1. ScSb3Se3Te3 (Cm, no. 8): DFT-LDA calculated band gap 0.66 eV
2. ordered Ge0.25Si0.75O2 (Cmmm, no. 65), +1.5% (010) biaxial strain: HSE06@PBE calculated band gap 5.19 eV